At the DD-PBE0 on HSE06 geometries level, an Au_C center in C in Fd-3m, cubic (charge +1, spin 1, about C3v symmetry, nucleus: Au with 7 C at 1.90 to 2.52 Å, part of the defect and with the most spin) (remark: transition-metal guests' couplings missed their lab check; the orbital term is left out, and may be large) shows an isotropic hyperfine parameter a for ¹⁹⁷Au of -58.7 MHz and a dipolar part T of the ¹⁹⁷Au hyperfine coupling (A∥ = a_iso + 2T) of -21.6 MHz. According to PBEsol on HSE06 geometries, Au on Zr's site in monoclinic ZrO2 in P21/c (charge +2, spin 1/2, about C1 symmetry, nucleus: Au with 6 O at 1.96 to 2.07 Å, part of the defect, 2.89 Å from the atom with the most spin) (remark: transition-metal guests' couplings missed their lab check) has an isotropic hyperfine parameter a for ¹⁹⁷Au of -2.73 MHz and a dipolar part T of the ¹⁹⁷Au hyperfine coupling (A∥ = a_iso + 2T) of -0.09 MHz.